compound & system & functional & remark & result \\
\hline
the transition state for diffusion of H into the Al/Ni-terminated NiAl(110) surface & 1.4 H atoms/nm², between its most stable site on the surface and that up to 2.15 Å deep & rev-vdW-DF2 & - & vertical position of H above the clean surface's outermost atoms -1.27 Å; shortest d(H–Ni) 1.60 Å; shortest d(H–Al) 1.82 Å; Bader effective charge of H -0.53 e \\
atomic H on the Si-terminated IrSi(011) surface & axes b < a < c, the most weakly bound atom of an adsorbed layer of 10.2 H atoms/nm² (8 per cell), with the others left on the surface, most stable site & rev-vdW-DF2 & - & vertical position of H above the clean surface's outermost atoms 1.62 Å; shortest d(H–Si) 1.50 Å; distance between H and its nearest H neighbour in the adsorbed layer 2.62 Å; Bader effective charge of H -0.59 e \\
H adsorbed on Si-terminated PtSi(011) & axes b < a < c, 1.3 H atoms/nm², most stable site & rev-vdW-DF2 & run without spin, though it may be magnetic & vertical position of H above the clean surface's outermost atoms 1.37 Å; shortest d(H–Si) 1.50 Å; Bader effective charge of H -0.57 e \\
transition state of hydrogen in-diffusion at the aluminum-terminated RuAl(100) surface & 1.4 H atoms/nm², between its most stable site on the surface and that up to 2.15 Å deep & rev-vdW-DF2 & - & vertical position of H above the clean surface's outermost atoms -0.98 Å; shortest d(H–Ru) 1.61 Å; shortest d(H–Al) 1.80 Å; Bader effective charge of H -0.56 e \\
interstitial H in the subsurface of Al/Sc-terminated Al3Sc(111) & the most weakly bound atom of an adsorbed layer of 10.3 H atoms/nm² (9 per cell), with the others left on the surface, most stable site 2.15 to 4.3 Å deep & rev-vdW-DF2 & - & vertical position of H above the clean surface's outermost atoms -3.73 Å; shortest d(H–Al) 1.81 Å; shortest d(H–Sc) 2.06 Å; distance between H and its nearest H neighbour in the adsorbed layer 4.69 Å; Bader effective charge of H -0.97 e \\
W(110) with one W atom 2.2 Å below the surface replaced by H & H sits at the side of the vacancy, whose formation is included & rev-vdW-DF2 & - & vertical position of H above the clean surface's outermost atoms -0.95 Å; H off-centering distance 1.29 Å; shortest d(H–W) 1.93 Å; Bader effective charge of H -0.36 e; maximum displacement of the host atoms 0.11 Å \\
transition state for H penetration into the Rh(100) surface & 1.7 H atoms/nm², between its most stable site on the surface and that up to 2.15 Å deep & rev-vdW-DF2 & - & vertical position of H above the clean surface's outermost atoms -1.03 Å; shortest d(H–Rh) 1.63 Å; Bader effective charge of H -0.07 e \\
transition state for H penetration into the Ru(0001) surface & 1.7 H atoms/nm², between its most stable site up to 2.15 Å deep and that 2.15 to 4.3 Å deep & rev-vdW-DF2 & - & vertical position of H above the clean surface's outermost atoms -1.99 Å; shortest d(H–Ru) 1.67 Å; Bader effective charge of H -0.17 e \\
subsurface hydrogen occupying an interstitial position in Pd(100) & 1.6 H atoms/nm², most stable site up to 2.15 Å deep & rev-vdW-DF2 & - & vertical position of H above the clean surface's outermost atoms -0.75 Å; shortest d(H–Pd) 1.75 Å; Bader effective charge of H -0.04 e \\
subsurface interstitial H under the Si-terminated CoSi2(111) surface & 2.0 H atoms/nm², most stable site 2.58 to 5.16 Å deep & rev-vdW-DF2 & - & vertical position of H above the clean surface's outermost atoms -4.72 Å; shortest d(H–Co) 1.47 Å; Bader effective charge of H -0.25 e \\
subsurface interstitial H under the Cu(111) surface & the most weakly bound atom of an adsorbed layer of 9.9 H atoms/nm² (5 per cell), with the others left on the surface, most stable site 2.15 to 4.3 Å deep & rev-vdW-DF2 & - & vertical position of H above the clean surface's outermost atoms -3.02 Å; shortest d(H–Cu) 1.80 Å; distance between H and its nearest H neighbour in the adsorbed layer 4.31 Å; Bader effective charge of H -0.22 e \\
subsurface hydrogen occupying an interstitial position in Ir(111) & the most weakly bound atom of an adsorbed layer of 15.5 H atoms/nm² (9 per cell), with the others left on the surface, most stable site up to 2.15 Å deep & rev-vdW-DF2 & - & vertical position of H above the clean surface's outermost atoms -0.52 Å; shortest d(H–Ir) 1.79 Å; distance between H and its nearest H neighbour in the adsorbed layer 2.25 Å; Bader effective charge of H -0.06 e \\